Computed values

a mean-field microkinetic model on optB88-vdW//rev-vdW-DF2 (worse than guessing on published processes) run on thermal ALD of Mo5Si3 on Si-terminated Mo5Si3(110) from MoF5, then Si3H8, doses: 10 Pa for 2 s then 100 Pa for 10 s, with 5 s purges (remark: this model missed its lab check; growth from the precursor alone may be false; some by-products' volatility is assumed; saturation is unsure, as dense layers rebuild the surface; no growth of Mo5Si3; that may be false, as this functional puts deposition too far uphill) finished: net Mo growth per cycle (100 °C) = 0.00 atoms/nm², net Si growth per cycle (100 °C) = 0.00 atoms/nm²
a mean-field microkinetic model on r²SCAN+rVV10//rev-vdW-DF2 (worse than guessing on published processes) run on thermal ALD of MoSi2 on Si-terminated hexagonal MoSi2(10-11) from MoH2Cp2, then SiH4, then H2, doses: 10 Pa for 2 s then 100 Pa for 10 s then 100 Pa for 10 s, with 5 s purges (remark: this model missed its lab check; growth from the precursor alone may be false; the model has no sink for the precursor's carbon, so any that stays limits growth; no growth of MoSi2; that may be false, as this functional puts deposition too far uphill) finished: net Mo growth per cycle (100 °C) = 0.00 atoms/nm², net Si growth per cycle (100 °C) = 0.00 atoms/nm²